{"compound": "RuAsP", "space_group": "Pmn2₁", "method": "r2SCAN shifted to the HSE06 gap", "refractive index at 589 nm for light polarized along a": 4.62, "refractive index along the b axis at 589 nm": 5.24, "real part of the refractive index for E ∥ c at 589 nm": 5.56}
{"compound": "TlBeCl3", "space_group": "C2/m", "method": "r2SCAN+rVV10 shifted to the HSE06 gap", "589 nm refractive index along an indicatrix axis inclined at 34° to a": 1.92, "index of refraction at 589 nm for light polarized 36° from the c-axis": 1.94, "refractive index along the b axis at 589 nm": 1.94}